First-principles data

r2SCAN+rVV10 shifted to the HSE06 gap run on Tm2HgSe4 (Fd-3m) finished: direct-transition absorption coefficient α(589 nm) = 3.1 per μm, ideal solar conversion efficiency of a 0.5 micron thick PV cell without phonon-assisted absorption = 18.5 %
r2SCAN+rVV10 shifted to the HSE06 gap run on Y2ZnSe4 (Fd-3m) finished: direct-transition absorption coefficient α(589 nm) = 0.47 per μm, ideal solar conversion efficiency of a 0.5 micron thick PV cell without phonon-assisted absorption = 16.2 %
r2SCAN shifted to the HSE06 gap run on LiRa2AmO6 (No. 225) finished: direct-transition absorption coefficient α(589 nm) = 0.00 per μm, ideal solar conversion efficiency of a 0.5 micron thick PV cell without phonon-assisted absorption = 11.3 %
r2SCAN shifted to the HSE06 gap run on ErPtSb (No. 216) finished: direct-transition absorption coefficient α(589 nm) = 25 per μm, ideal solar conversion efficiency of a 0.5 micron thick PV cell without phonon-assisted absorption = 21.0 %
r2SCAN shifted to the HSE06 gap run on Fr2TlAlH6 (Fm-3m) finished: direct-transition absorption coefficient α(589 nm) = 0.00 per μm, ideal solar conversion efficiency of a 0.5 micron thick PV cell without phonon-assisted absorption = 4.7 %
r2SCAN shifted to the HSE06 gap run on half-Heusler ScNiSb finished: direct-transition absorption coefficient α(589 nm) = 33 per μm, ideal solar conversion efficiency of a 0.5 micron thick PV cell without phonon-assisted absorption = 3.2 %
r2SCAN shifted to the HSE06 gap run on Eu2MnH6 (No. 225) finished: direct-transition absorption coefficient α(589 nm) = 69 per μm, ideal solar conversion efficiency of a 0.5 micron thick PV cell without phonon-assisted absorption = 20.8 %
r2SCAN+rVV10 shifted to the HSE06 gap run on Bi5CuS8 (No. 216) finished: direct-transition absorption coefficient α(589 nm) = 7.2 per μm, ideal solar conversion efficiency of a 0.5 micron thick PV cell without phonon-assisted absorption = 21.2 %